Relaxed structures from a DFT study of Re at the Σ5 (210)[001] symmetric tilt grain boundary in fcc Cu

They can include metastable forms and reference structures, such as a clean host or a free molecule. Learned potentials proposed many of the starting structures, and made any amorphous part.

A periodic cell (Cu179Re), relaxed in r2SCAN with the first 30 atoms held:
180
Lattice="10.727 0 0 3.5757 7.9954 0 0 0 24.6857" pbc="T T T"
Cu 2.682 3.903 0
Cu 6.257 3.903 0
Cu 9.833 3.903 0
Cu 4.47 7.901 0
Cu 8.045 7.901 0
Cu 11.621 7.901 0
Cu 4.47 2.358 1.133
Cu 8.045 2.358 1.133
Cu 11.621 2.358 1.133
Cu 6.257 6.355 1.133
Cu 9.833 6.355 1.133
Cu 13.409 6.355 1.133
Cu 2.682 0.771 1.672
Cu 6.257 0.771 1.672
Cu 9.833 0.771 1.672
Cu 4.47 4.769 1.672
Cu 8.045 4.769 1.672
Cu 11.621 4.769 1.672
Cu 2.682 0.771 23.013
Cu 6.257 0.771 23.013
Cu 9.833 0.771 23.013
Cu 4.47 4.769 23.013
Cu 8.045 4.769 23.013
Cu 11.621 4.769 23.013
Cu 4.47 2.358 23.553
Cu 8.045 2.358 23.553
Cu 11.621 2.358 23.553
Cu 6.257 6.355 23.553
Cu 9.833 6.355 23.553
Cu 13.409 6.355 23.553
Cu 2.682 3.205 2.559
Cu 6.257 3.205 2.559
Cu 9.833 3.205 2.56
Cu 4.47 7.201 2.559
Cu 8.045 7.201 2.56
Cu 11.622 7.202 2.559
Cu 0.894 1.563 3.399
Cu 4.47 1.565 3.4
Cu 8.045 1.565 3.4
Cu 2.681 5.562 3.402
Cu 6.256 5.562 3.403
Cu 9.834 5.563 3.402
Cu 4.47 3.979 4.155
Cu 8.043 3.98 4.152
Cu 11.621 3.979 4.155
Cu 6.256 7.977 4.154
Cu 9.834 7.977 4.153
Cu 13.408 7.977 4.153
Cu 2.68 2.38 4.96
Cu 6.258 2.382 4.963
Cu 9.833 2.381 4.963
Cu 4.468 6.378 4.965
Cu 8.045 6.376 4.966
Cu 11.621 6.377 4.965
Cu 0.89 0.775 5.775
Cu 4.471 0.777 5.773
Cu 8.045 0.775 5.775
Cu 2.685 4.77 5.779
Cu 6.255 4.772 5.78
Cu 9.831 4.77 5.778
Cu 4.467 3.171 6.557
Cu 8.044 3.177 6.554
Cu 11.622 3.172 6.557
Cu 6.257 7.174 6.553
Cu 9.833 7.173 6.552
Cu 13.406 7.172 6.554
Cu 2.68 1.568 7.364
Cu 6.26 1.572 7.365
Cu 9.829 1.573 7.364
Cu 4.466 5.565 7.372
Cu 8.046 5.567 7.37
Cu 11.62 5.561 7.362
Cu 2.68 3.964 8.187
Cu 6.255 3.97 8.18
Cu 9.832 3.968 8.18
Cu 4.461 7.969 8.17
Cu 8.049 7.968 8.168
Cu 11.621 7.964 8.174
Cu 4.469 2.386 8.935
Cu 8.045 2.389 8.934
Cu 11.617 2.385 8.937
Cu 6.251 6.383 8.922
Cu 9.843 6.38 8.929
Cu 13.399 6.378 8.93
Cu 2.683 0.744 9.766
Cu 6.264 0.752 9.762
Cu 9.818 0.752 9.768
Cu 4.467 4.739 9.782
Cu 11.621 4.739 9.778
Cu 8.04 4.755 9.773
Cu 6.261 3.197 10.649
Cu 4.441 7.178 10.63
Cu 8.071 7.181 10.635
Cu 2.681 3.171 10.697
Cu 9.824 3.18 10.66
Cu 11.618 7.18 10.665
Cu 0.883 1.585 11.204
Cu 4.484 1.591 11.205
Cu 8.035 1.597 11.209
Cu 2.677 5.582 11.208
Cu 6.256 5.633 11.207
Cu 9.832 5.583 11.208
Cu 6.258 0.034 12.342
Cu 9.823 0.037 12.343
Re 2.677 0.071 12.344
Cu 4.484 4.035 12.342
Cu 8.035 4.04 12.342
Cu 11.605 4.041 12.343
Cu 0.883 1.59 13.481
Cu 4.48 1.591 13.482
Cu 8.033 1.601 13.476
Cu 2.676 5.586 13.476
Cu 6.249 5.632 13.474
Cu 9.833 5.586 13.477
Cu 2.681 3.175 13.992
Cu 6.257 3.198 14.037
Cu 9.822 3.184 14.026
Cu 8.067 7.178 14.049
Cu 11.617 7.184 14.019
Cu 4.438 7.184 14.055
Cu 2.681 0.746 14.922
Cu 6.262 0.754 14.923
Cu 9.817 0.756 14.917
Cu 4.464 4.743 14.906
Cu 11.621 4.742 14.907
Cu 8.038 4.757 14.909
Cu 11.615 2.389 15.747
Cu 4.467 2.389 15.751
Cu 8.042 2.393 15.751
Cu 6.25 6.383 15.763
Cu 9.842 6.383 15.756
Cu 13.396 6.382 15.754
Cu 2.677 3.966 16.5
Cu 6.253 3.971 16.505
Cu 9.831 3.97 16.504
Cu 4.458 7.972 16.516
Cu 8.047 7.969 16.516
Cu 11.619 7.965 16.51
Cu 2.679 1.571 17.321
Cu 6.258 1.575 17.32
Cu 9.826 1.575 17.321
Cu 4.464 5.568 17.314
Cu 8.044 5.569 17.314
Cu 11.619 5.563 17.323
Cu 4.466 3.174 18.128
Cu 8.044 3.179 18.132
Cu 11.621 3.175 18.129
Cu 6.255 7.177 18.131
Cu 9.832 7.175 18.133
Cu 13.405 7.173 18.132
Cu 0.891 0.776 18.91
Cu 4.469 0.777 18.911
Cu 8.044 0.775 18.909
Cu 2.684 4.77 18.907
Cu 6.253 4.774 18.904
Cu 9.83 4.771 18.907
Cu 2.679 2.382 19.725
Cu 6.257 2.383 19.721
Cu 9.832 2.381 19.722
Cu 4.467 6.38 19.72
Cu 8.045 6.377 19.719
Cu 11.62 6.378 19.721
Cu 4.47 3.98 20.531
Cu 8.043 3.981 20.533
Cu 11.62 3.98 20.53
Cu 6.257 7.978 20.531
Cu 9.832 7.978 20.532
Cu 13.408 7.978 20.534
Cu 0.894 1.563 21.286
Cu 4.47 1.565 21.285
Cu 8.044 1.564 21.285
Cu 2.68 5.562 21.284
Cu 6.257 5.563 21.282
Cu 9.834 5.563 21.283
Cu 2.682 3.206 22.126
Cu 6.257 3.205 22.126
Cu 9.833 3.205 22.125
Cu 4.469 7.201 22.126
Cu 8.044 7.202 22.126
Cu 11.621 7.202 22.126

A periodic cell (Cu179Re), relaxed in r2SCAN with the first 30 atoms held:
180
Lattice="10.727 0 0 3.5757 7.9954 0 0 0 24.6857" pbc="T T T"
Cu 2.682 3.903 0
Cu 6.257 3.903 0
Cu 9.833 3.903 0
Cu 4.47 7.901 0
Cu 8.045 7.901 0
Cu 11.621 7.901 0
Cu 4.47 2.358 1.133
Cu 8.045 2.358 1.133
Cu 11.621 2.358 1.133
Cu 6.257 6.355 1.133
Cu 9.833 6.355 1.133
Cu 13.409 6.355 1.133
Cu 2.682 0.771 1.672
Cu 6.257 0.771 1.672
Cu 9.833 0.771 1.672
Cu 4.47 4.769 1.672
Cu 8.045 4.769 1.672
Cu 11.621 4.769 1.672
Cu 2.682 0.771 23.013
Cu 6.257 0.771 23.013
Cu 9.833 0.771 23.013
Cu 4.47 4.769 23.013
Cu 8.045 4.769 23.013
Cu 11.621 4.769 23.013
Cu 4.47 2.358 23.553
Cu 8.045 2.358 23.553
Cu 11.621 2.358 23.553
Cu 6.257 6.355 23.553
Cu 9.833 6.355 23.553
Cu 13.409 6.355 23.553
Cu 2.681 3.2 2.561
Cu 6.259 3.201 2.562
Cu 9.833 3.199 2.564
Cu 4.467 7.197 2.558
Cu 8.046 7.199 2.562
Cu 11.621 7.196 2.561
Cu 0.892 1.556 3.401
Cu 4.47 1.559 3.401
Cu 8.045 1.558 3.402
Cu 2.679 5.555 3.401
Cu 6.26 5.555 3.402
Cu 9.83 5.555 3.401
Cu 4.468 3.97 4.153
Cu 8.047 3.97 4.158
Cu 11.618 3.97 4.155
Cu 6.252 7.968 4.153
Cu 9.838 7.967 4.155
Cu 13.406 7.967 4.155
Cu 2.677 2.371 4.963
Cu 6.26 2.369 4.966
Cu 9.833 2.368 4.971
Cu 4.467 6.366 4.963
Cu 8.046 6.368 4.967
Cu 11.618 6.362 4.965
Cu 0.889 0.761 5.78
Cu 4.467 0.76 5.766
Cu 8.047 0.759 5.782
Cu 2.678 4.756 5.778
Cu 6.257 4.757 5.774
Cu 9.832 4.752 5.788
Cu 6.252 7.154 6.55
Cu 4.469 3.16 6.554
Cu 8.048 3.155 6.562
Cu 11.612 3.156 6.562
Cu 9.835 7.154 6.555
Cu 13.406 7.153 6.554
Cu 6.254 1.549 7.362
Cu 9.827 1.543 7.376
Cu 2.682 1.551 7.358
Cu 4.469 5.547 7.364
Cu 8.045 5.543 7.364
Cu 11.615 5.547 7.369
Cu 2.675 3.945 8.175
Cu 6.259 3.946 8.176
Cu 9.831 3.935 8.224
Cu 4.466 7.948 8.176
Cu 8.041 7.943 8.159
Cu 11.62 7.94 8.186
Cu 4.466 2.37 8.928
Cu 8.038 2.354 8.946
Cu 11.623 2.359 8.945
Cu 6.256 6.36 8.925
Cu 9.826 6.367 8.929
Cu 13.411 6.359 8.925
Cu 2.696 0.718 9.752
Cu 6.23 0.716 9.759
Cu 9.833 0.705 9.8
Cu 4.47 4.732 9.767
Cu 8.036 4.733 9.776
Cu 11.621 4.739 9.781
Cu 2.696 3.175 10.657
Cu 6.236 3.168 10.662
Cu 11.614 7.15 10.67
Cu 4.481 7.151 10.661
Cu 8.032 7.167 10.651
Re 9.826 3.122 10.756
Cu 0.966 1.536 11.215
Cu 7.968 1.524 11.214
Cu 4.459 1.575 11.206
Cu 2.688 5.585 11.204
Cu 6.255 5.578 11.21
Cu 9.82 5.609 11.217
Cu 6.219 0.038 12.349
Cu 9.838 0.08 12.345
Cu 4.464 4.057 12.345
Cu 8.008 4.068 12.349
Cu 11.648 4.079 12.344
Cu 2.7 0.028 12.351
Cu 0.901 1.643 13.47
Cu 4.458 1.624 13.474
Cu 8.038 1.643 13.469
Cu 2.69 5.644 13.472
Cu 6.241 5.622 13.482
Cu 9.83 5.628 13.484
Cu 2.688 3.231 14.03
Cu 6.238 3.215 14.031
Cu 9.834 3.221 13.962
Cu 4.469 7.228 14.029
Cu 8.036 7.205 14.046
Cu 11.619 7.221 14.014
Cu 2.677 0.788 14.909
Cu 6.255 0.781 14.901
Cu 9.83 0.791 14.902
Cu 4.463 4.785 14.919
Cu 8.035 4.772 14.908
Cu 11.625 4.783 14.904
Cu 4.465 2.417 15.749
Cu 8.044 2.418 15.742
Cu 11.616 2.423 15.743
Cu 9.833 6.413 15.747
Cu 13.406 6.423 15.748
Cu 6.25 6.418 15.754
Cu 0.89 0.005 16.503
Cu 4.467 0.001 16.506
Cu 8.043 0.002 16.497
Cu 2.678 3.998 16.507
Cu 6.253 3.995 16.509
Cu 9.831 3.992 16.486
Cu 2.677 1.599 17.316
Cu 6.257 1.596 17.312
Cu 9.831 1.598 17.311
Cu 4.465 5.597 17.317
Cu 8.045 5.592 17.311
Cu 11.62 5.593 17.309
Cu 4.468 3.198 18.13
Cu 8.045 3.197 18.126
Cu 11.618 3.2 18.128
Cu 6.256 7.2 18.128
Cu 9.833 7.197 18.124
Cu 13.405 7.199 18.128
Cu 0.892 0.796 18.903
Cu 4.469 0.796 18.905
Cu 8.044 0.795 18.902
Cu 2.679 4.792 18.906
Cu 6.257 4.794 18.902
Cu 9.832 4.791 18.897
Cu 2.68 2.397 19.721
Cu 6.257 2.398 19.718
Cu 9.833 2.397 19.717
Cu 4.468 6.396 19.718
Cu 8.046 6.395 19.714
Cu 11.619 6.394 19.717
Cu 4.47 3.993 20.531
Cu 8.045 3.993 20.527
Cu 11.619 3.992 20.531
Cu 6.257 7.991 20.531
Cu 9.833 7.99 20.528
Cu 13.407 7.99 20.531
Cu 0.893 1.572 21.283
Cu 4.47 1.573 21.284
Cu 8.044 1.574 21.281
Cu 2.682 5.57 21.282
Cu 6.258 5.571 21.281
Cu 9.832 5.57 21.28
Cu 2.682 3.209 22.125
Cu 6.259 3.209 22.124
Cu 9.832 3.209 22.124
Cu 4.47 7.206 22.125
Cu 8.046 7.206 22.124
Cu 11.62 7.206 22.126

A periodic cell (Cu179Re), relaxed in r2SCAN with the first 30 atoms held:
180
Lattice="10.727 0 0 3.5757 7.9954 0 0 0 24.6857" pbc="T T T"
Cu 2.682 3.903 0
Cu 6.257 3.903 0
Cu 9.833 3.903 0
Cu 4.47 7.901 0
Cu 8.045 7.901 0
Cu 11.621 7.901 0
Cu 4.47 2.358 1.133
Cu 8.045 2.358 1.133
Cu 11.621 2.358 1.133
Cu 6.257 6.355 1.133
Cu 9.833 6.355 1.133
Cu 13.409 6.355 1.133
Cu 2.682 0.771 1.672
Cu 6.257 0.771 1.672
Cu 9.833 0.771 1.672
Cu 4.47 4.769 1.672
Cu 8.045 4.769 1.672
Cu 11.621 4.769 1.672
Cu 2.682 0.771 23.013
Cu 6.257 0.771 23.013
Cu 9.833 0.771 23.013
Cu 4.47 4.769 23.013
Cu 8.045 4.769 23.013
Cu 11.621 4.769 23.013
Cu 4.47 2.358 23.553
Cu 8.045 2.358 23.553
Cu 11.621 2.358 23.553
Cu 6.257 6.355 23.553
Cu 9.833 6.355 23.553
Cu 13.409 6.355 23.553
Cu 2.681 3.206 2.556
Cu 6.257 3.207 2.559
Cu 9.834 3.206 2.558
Cu 4.469 7.204 2.559
Cu 8.046 7.201 2.56
Cu 11.622 7.202 2.558
Cu 0.893 1.566 3.401
Cu 4.469 1.567 3.399
Cu 8.045 1.567 3.399
Cu 2.687 5.563 3.402
Cu 6.254 5.565 3.402
Cu 9.832 5.564 3.401
Cu 4.467 3.979 4.155
Cu 8.044 3.984 4.15
Cu 11.622 3.982 4.154
Cu 6.258 7.98 4.154
Cu 9.832 7.981 4.151
Cu 13.408 7.979 4.153
Cu 2.68 2.382 4.963
Cu 6.258 2.385 4.963
Cu 9.832 2.386 4.96
Cu 4.468 6.381 4.968
Cu 8.045 6.383 4.965
Cu 11.621 6.38 4.957
Cu 0.889 0.778 5.775
Cu 4.47 0.778 5.774
Cu 8.046 0.781 5.772
Cu 2.68 4.772 5.781
Cu 6.255 4.778 5.777
Cu 9.834 4.775 5.773
Cu 8.045 3.182 6.549
Cu 9.842 7.176 6.548
Cu 4.468 3.179 6.555
Cu 11.62 3.178 6.556
Cu 6.251 7.177 6.552
Cu 13.402 7.174 6.552
Cu 2.682 1.579 7.37
Cu 6.258 1.577 7.36
Cu 9.828 1.579 7.363
Cu 4.46 5.566 7.371
Cu 8.048 5.58 7.356
Cu 11.622 5.571 7.367
Cu 2.68 3.973 8.19
Cu 6.262 3.981 8.169
Cu 9.826 3.983 8.17
Cu 4.452 7.969 8.176
Cu 8.061 7.971 8.174
Cu 11.62 7.98 8.171
Cu 4.486 2.411 8.947
Cu 8.042 2.41 8.932
Cu 11.601 2.399 8.944
Cu 6.252 6.378 8.922
Cu 9.842 6.394 8.935
Cu 13.397 6.391 8.939
Re 2.682 0.768 9.839
Cu 6.275 0.775 9.77
Cu 9.806 0.765 9.775
Cu 4.461 4.769 9.791
Cu 8.049 4.786 9.771
Cu 11.616 4.755 9.771
Cu 9.804 3.222 10.647
Cu 2.677 3.2 10.702
Cu 6.281 3.246 10.653
Cu 4.418 7.195 10.69
Cu 8.094 7.205 10.688
Cu 11.614 7.202 10.653
Cu 8.036 1.623 11.218
Cu 2.644 5.605 11.223
Cu 9.855 5.606 11.22
Cu 6.26 5.657 11.21
Cu 0.815 1.644 11.255
Cu 4.546 1.655 11.255
Cu 4.475 4.082 12.345
Cu 8.042 4.064 12.34
Cu 6.278 0.043 12.363
Cu 9.805 0.046 12.363
Cu 2.681 0.082 12.36
Cu 11.608 4.045 12.36
Cu 0.897 1.579 13.513
Cu 4.461 1.58 13.511
Cu 8.043 1.586 13.483
Cu 2.678 5.588 13.485
Cu 6.26 5.582 13.481
Cu 9.826 5.591 13.484
Cu 2.683 3.178 14.027
Cu 6.252 3.171 14.002
Cu 9.829 3.169 14.012
Cu 4.471 7.167 14.037
Cu 8.039 7.17 14.039
Cu 11.617 7.17 14.043
Cu 2.679 0.738 14.941
Cu 6.258 0.744 14.919
Cu 9.826 0.74 14.921
Cu 4.468 4.735 14.91
Cu 8.043 4.731 14.909
Cu 11.616 4.734 14.912
Cu 4.469 2.385 15.765
Cu 8.04 2.381 15.753
Cu 11.618 2.383 15.766
Cu 6.255 6.374 15.753
Cu 9.831 6.378 15.756
Cu 13.406 6.376 15.756
Cu 2.68 3.964 16.509
Cu 6.256 3.962 16.502
Cu 9.829 3.962 16.504
Cu 4.463 7.959 16.517
Cu 8.049 7.96 16.515
Cu 11.619 7.962 16.515
Cu 2.682 1.568 17.329
Cu 6.256 1.566 17.324
Cu 9.829 1.568 17.321
Cu 4.468 5.56 17.318
Cu 8.044 5.562 17.317
Cu 11.619 5.562 17.319
Cu 4.47 3.174 18.136
Cu 8.043 3.172 18.131
Cu 11.618 3.174 18.135
Cu 6.256 7.169 18.129
Cu 9.833 7.168 18.136
Cu 13.406 7.169 18.135
Cu 0.892 0.773 18.911
Cu 4.468 0.771 18.911
Cu 8.044 0.771 18.911
Cu 2.68 4.769 18.91
Cu 6.257 4.768 18.907
Cu 9.83 4.768 18.907
Cu 2.681 2.38 19.726
Cu 6.258 2.378 19.723
Cu 9.831 2.378 19.723
Cu 4.47 6.375 19.721
Cu 8.044 6.375 19.722
Cu 11.619 6.374 19.724
Cu 4.47 3.978 20.533
Cu 8.045 3.977 20.533
Cu 11.619 3.977 20.534
Cu 6.257 7.975 20.531
Cu 9.832 7.975 20.532
Cu 13.408 7.975 20.533
Cu 0.893 1.562 21.286
Cu 4.47 1.562 21.285
Cu 8.044 1.561 21.287
Cu 2.682 5.559 21.286
Cu 6.259 5.56 21.285
Cu 9.832 5.559 21.285
Cu 2.682 3.203 22.127
Cu 6.258 3.203 22.125
Cu 9.833 3.201 22.126
Cu 4.47 7.2 22.125
Cu 8.045 7.201 22.125
Cu 11.621 7.2 22.125

A periodic cell (Cu179Re), relaxed in r2SCAN with the first 30 atoms held:
180
Lattice="10.727 0 0 3.5757 7.9954 0 0 0 24.6857" pbc="T T T"
Cu 2.682 3.903 0
Cu 6.257 3.903 0
Cu 9.833 3.903 0
Cu 4.47 7.901 0
Cu 8.045 7.901 0
Cu 11.621 7.901 0
Cu 4.47 2.358 1.133
Cu 8.045 2.358 1.133
Cu 11.621 2.358 1.133
Cu 6.257 6.355 1.133
Cu 9.833 6.355 1.133
Cu 13.409 6.355 1.133
Cu 2.682 0.771 1.672
Cu 6.257 0.771 1.672
Cu 9.833 0.771 1.672
Cu 4.47 4.769 1.672
Cu 8.045 4.769 1.672
Cu 11.621 4.769 1.672
Cu 2.682 0.771 23.013
Cu 6.257 0.771 23.013
Cu 9.833 0.771 23.013
Cu 4.47 4.769 23.013
Cu 8.045 4.769 23.013
Cu 11.621 4.769 23.013
Cu 4.47 2.358 23.553
Cu 8.045 2.358 23.553
Cu 11.621 2.358 23.553
Cu 6.257 6.355 23.553
Cu 9.833 6.355 23.553
Cu 13.409 6.355 23.553
Cu 2.685 3.203 2.557
Cu 6.257 3.202 2.557
Cu 9.83 3.201 2.558
Cu 4.469 7.201 2.562
Cu 8.041 7.199 2.558
Cu 11.626 7.197 2.559
Cu 0.895 1.562 3.4
Cu 4.47 1.562 3.4
Cu 8.042 1.558 3.401
Cu 2.684 5.558 3.4
Cu 6.256 5.562 3.4
Cu 9.83 5.559 3.4
Cu 8.04 3.975 4.148
Cu 11.62 3.977 4.139
Cu 9.83 7.967 4.143
Cu 4.474 3.976 4.153
Cu 6.258 7.976 4.156
Cu 13.409 7.972 4.157
Cu 2.687 2.377 4.956
Cu 6.259 2.376 4.965
Cu 9.824 2.374 4.955
Cu 4.472 6.376 4.967
Cu 8.043 6.372 4.963
Cu 11.618 6.37 4.964
Cu 0.889 0.771 5.774
Cu 4.484 0.763 5.77
Cu 8.031 0.758 5.773
Cu 2.686 4.772 5.769
Cu 6.26 4.767 5.779
Cu 9.824 4.768 5.768
Cu 11.619 3.18 6.522
Cu 6.262 7.172 6.55
Cu 4.477 3.166 6.551
Cu 8.036 3.168 6.553
Cu 9.829 7.164 6.561
Cu 13.404 7.159 6.556
Cu 2.702 1.561 7.35
Cu 6.256 1.563 7.377
Cu 9.81 1.555 7.352
Cu 4.483 5.56 7.363
Cu 8.035 5.569 7.369
Cu 11.614 5.565 7.366
Cu 2.701 3.986 8.165
Cu 6.258 3.963 8.189
Cu 9.808 3.984 8.166
Cu 4.471 7.94 8.171
Cu 8.043 7.961 8.187
Cu 11.615 7.957 8.19
Cu 4.466 2.386 8.941
Cu 8.045 2.382 8.941
Cu 6.26 6.372 8.943
Cu 9.823 6.391 8.947
Cu 13.41 6.381 8.938
Re 11.618 2.383 8.95
Cu 2.686 0.733 9.794
Cu 9.824 0.726 9.795
Cu 6.252 0.755 9.789
Cu 4.465 4.744 9.788
Cu 8.046 4.743 9.787
Cu 11.616 4.789 9.781
Cu 2.665 3.191 10.684
Cu 6.253 3.182 10.671
Cu 9.842 3.186 10.687
Cu 4.475 7.162 10.675
Cu 8.044 7.181 10.678
Cu 11.605 7.192 10.686
Cu 4.459 1.605 11.219
Cu 8.046 1.611 11.22
Cu 2.676 5.605 11.219
Cu 6.261 5.586 11.219
Cu 9.825 5.591 11.223
Cu 0.89 1.552 11.276
Cu 2.685 0.043 12.366
Cu 9.824 0.044 12.366
Cu 6.25 0.057 12.35
Cu 8.034 4.048 12.356
Cu 4.468 4.056 12.352
Cu 11.622 4.051 12.369
Cu 0.892 1.598 13.532
Cu 4.473 1.606 13.486
Cu 8.034 1.602 13.486
Cu 2.679 5.598 13.485
Cu 6.256 5.611 13.487
Cu 9.829 5.596 13.485
Cu 2.687 3.192 14.032
Cu 6.252 3.199 14.033
Cu 9.824 3.189 14.032
Cu 4.464 7.192 14.026
Cu 8.051 7.191 14.031
Cu 11.611 7.186 14.026
Cu 2.691 0.759 14.921
Cu 6.255 0.761 14.92
Cu 9.819 0.757 14.92
Cu 4.469 4.764 14.918
Cu 8.039 4.76 14.916
Cu 11.618 4.753 14.911
Cu 4.47 2.401 15.759
Cu 8.039 2.401 15.757
Cu 11.619 2.406 15.773
Cu 6.256 6.399 15.758
Cu 9.83 6.395 15.755
Cu 13.406 6.395 15.756
Cu 2.683 3.98 16.512
Cu 6.255 3.981 16.514
Cu 9.827 3.982 16.51
Cu 4.468 7.978 16.508
Cu 8.045 7.977 16.514
Cu 11.617 7.974 16.511
Cu 2.682 1.58 17.322
Cu 6.257 1.579 17.323
Cu 9.83 1.58 17.318
Cu 4.469 5.579 17.323
Cu 8.043 5.578 17.322
Cu 11.619 5.575 17.316
Cu 4.47 3.185 18.137
Cu 8.044 3.185 18.136
Cu 11.619 3.187 18.139
Cu 6.256 7.182 18.137
Cu 9.832 7.18 18.134
Cu 13.407 7.182 18.134
Cu 0.893 0.783 18.908
Cu 4.469 0.783 18.91
Cu 8.044 0.782 18.909
Cu 2.681 4.781 18.909
Cu 6.258 4.781 18.912
Cu 9.832 4.78 18.909
Cu 2.681 2.388 19.722
Cu 6.256 2.387 19.724
Cu 9.832 2.386 19.722
Cu 4.469 6.386 19.724
Cu 8.046 6.385 19.724
Cu 11.619 6.384 19.72
Cu 4.469 3.987 20.534
Cu 8.046 3.985 20.535
Cu 11.62 3.985 20.535
Cu 6.257 7.984 20.534
Cu 9.833 7.984 20.532
Cu 13.408 7.983 20.534
Cu 0.894 1.567 21.285
Cu 4.469 1.569 21.285
Cu 8.045 1.568 21.285
Cu 2.681 5.566 21.285
Cu 6.259 5.566 21.285
Cu 9.834 5.566 21.285
Cu 2.682 3.207 22.127
Cu 6.258 3.206 22.126
Cu 9.833 3.206 22.126
Cu 4.47 7.204 22.126
Cu 8.046 7.204 22.126
Cu 11.62 7.203 22.124

A periodic cell (Cu180Re), relaxed in r2SCAN with the first 30 atoms held:
181
Lattice="10.727 0 0 3.5757 7.9954 0 0 0 24.6857" pbc="T T T"
Cu 2.682 3.903 0
Cu 6.257 3.903 0
Cu 9.833 3.903 0
Cu 4.47 7.901 0
Cu 8.045 7.901 0
Cu 11.621 7.901 0
Cu 4.47 2.358 1.133
Cu 8.045 2.358 1.133
Cu 11.621 2.358 1.133
Cu 6.257 6.355 1.133
Cu 9.833 6.355 1.133
Cu 13.409 6.355 1.133
Cu 2.682 0.771 1.672
Cu 6.257 0.771 1.672
Cu 9.833 0.771 1.672
Cu 4.47 4.769 1.672
Cu 8.045 4.769 1.672
Cu 11.621 4.769 1.672
Cu 2.682 0.771 23.013
Cu 6.257 0.771 23.013
Cu 9.833 0.771 23.013
Cu 4.47 4.769 23.013
Cu 8.045 4.769 23.013
Cu 11.621 4.769 23.013
Cu 4.47 2.358 23.553
Cu 8.045 2.358 23.553
Cu 11.621 2.358 23.553
Cu 6.257 6.355 23.553
Cu 9.833 6.355 23.553
Cu 13.409 6.355 23.553
Cu 2.681 3.205 2.549
Cu 6.258 3.203 2.548
Cu 9.835 3.203 2.547
Cu 4.47 7.199 2.547
Cu 8.045 7.198 2.549
Cu 11.621 7.198 2.554
Cu 0.896 1.561 3.388
Cu 4.466 1.561 3.387
Cu 8.046 1.561 3.379
Cu 2.681 5.557 3.394
Cu 6.258 5.551 3.389
Cu 9.834 5.553 3.394
Cu 4.466 3.971 4.139
Cu 8.049 3.966 4.143
Cu 11.621 3.975 4.145
Cu 6.255 7.968 4.129
Cu 9.827 7.97 4.13
Cu 13.416 7.97 4.13
Cu 2.678 2.375 4.944
Cu 6.253 2.37 4.938
Cu 9.84 2.375 4.94
Cu 4.476 6.365 4.939
Cu 8.04 6.362 4.939
Cu 11.619 6.368 4.953
Cu 0.902 0.767 5.749
Cu 4.455 0.761 5.743
Cu 8.051 0.772 5.71
Cu 6.258 4.745 5.75
Cu 2.682 4.764 5.764
Cu 9.83 4.756 5.769
Cu 8.047 3.144 6.54
Cu 4.463 3.158 6.529
Cu 11.625 3.171 6.542
Cu 6.257 7.154 6.521
Cu 9.812 7.155 6.508
Cu 13.429 7.157 6.51
Cu 2.679 1.563 7.34
Cu 6.239 1.551 7.313
Cu 9.851 1.561 7.33
Cu 4.496 5.539 7.332
Cu 8.021 5.534 7.327
Cu 11.617 5.556 7.363
Cu 11.619 7.979 8.012
Cu 8.02 7.947 8.127
Cu 4.494 7.951 8.135
Cu 6.26 3.922 8.151
Cu 9.819 3.938 8.168
Cu 2.689 3.954 8.158
Cu 8.036 2.328 8.922
Cu 4.468 2.359 8.908
Cu 11.625 2.369 8.911
Cu 9.766 6.347 8.868
Cu 6.263 6.35 8.912
Cu 13.467 6.352 8.866
Cu 2.683 0.738 9.738
Cu 6.211 0.737 9.709
Cu 9.874 0.732 9.716
Cu 4.504 4.707 9.742
Cu 8.012 4.696 9.741
Cu 11.614 4.712 9.762
Cu 11.614 7.194 10.221
Cu 9.793 3.115 10.641
Cu 2.706 3.161 10.621
Cu 4.506 7.161 10.602
Cu 8.015 7.156 10.612
Cu 6.267 3.121 10.664
Cu 8.038 1.46 11.198
Cu 0.919 1.581 11.197
Cu 4.446 1.562 11.202
Cu 6.26 5.547 11.206
Cu 9.761 5.53 11.168
Cu 2.747 5.557 11.169
Cu 9.938 0.048 12.341
Cu 6.15 0.063 12.345
Cu 8.026 3.947 12.343
Cu 4.484 3.99 12.343
Re 11.617 3.965 12.345
Cu 11.611 6.502 12.342
Cu 6.254 7.983 12.342
Cu 8.038 1.467 13.486
Cu 0.911 1.579 13.485
Cu 4.447 1.565 13.483
Cu 9.76 5.533 13.516
Cu 2.742 5.557 13.52
Cu 6.259 5.55 13.479
Cu 6.265 3.125 14.022
Cu 9.79 3.121 14.046
Cu 2.702 3.158 14.065
Cu 4.503 7.16 14.083
Cu 8.013 7.159 14.073
Cu 11.614 7.199 14.461
Cu 2.68 0.739 14.944
Cu 4.502 4.709 14.943
Cu 8.011 4.698 14.946
Cu 11.611 4.715 14.927
Cu 6.212 0.74 14.974
Cu 9.871 0.735 14.971
Cu 8.033 2.331 15.763
Cu 4.467 2.361 15.778
Cu 11.624 2.37 15.774
Cu 6.26 6.354 15.773
Cu 9.765 6.351 15.816
Cu 13.464 6.355 15.82
Cu 6.258 3.924 16.533
Cu 9.817 3.941 16.519
Cu 2.687 3.956 16.526
Cu 4.492 7.951 16.55
Cu 8.019 7.949 16.556
Cu 11.617 7.98 16.673
Cu 2.678 1.564 17.345
Cu 11.615 5.558 17.324
Cu 6.239 1.553 17.372
Cu 9.849 1.563 17.356
Cu 4.494 5.542 17.354
Cu 8.019 5.536 17.358
Cu 8.045 3.146 18.147
Cu 11.623 3.174 18.142
Cu 4.462 3.16 18.156
Cu 6.256 7.156 18.165
Cu 9.811 7.157 18.178
Cu 13.427 7.159 18.175
Cu 0.9 0.768 18.936
Cu 4.454 0.762 18.941
Cu 6.257 4.745 18.934
Cu 2.68 4.765 18.92
Cu 9.83 4.757 18.916
Cu 8.05 0.772 18.976
Cu 2.678 2.375 19.74
Cu 6.252 2.37 19.748
Cu 9.84 2.376 19.744
Cu 4.476 6.366 19.745
Cu 8.039 6.362 19.747
Cu 11.618 6.37 19.733
Cu 4.464 3.972 20.546
Cu 8.048 3.966 20.544
Cu 11.622 3.976 20.54
Cu 6.254 7.969 20.556
Cu 9.827 7.97 20.555
Cu 13.416 7.971 20.555
Cu 0.896 1.562 21.298
Cu 4.466 1.561 21.298
Cu 8.046 1.561 21.308
Cu 2.68 5.557 21.29
Cu 6.257 5.551 21.297
Cu 9.834 5.553 21.291
Cu 2.679 3.205 22.136
Cu 6.257 3.202 22.136
Cu 9.835 3.204 22.137
Cu 4.47 7.199 22.138
Cu 8.045 7.199 22.137
Cu 11.621 7.199 22.132
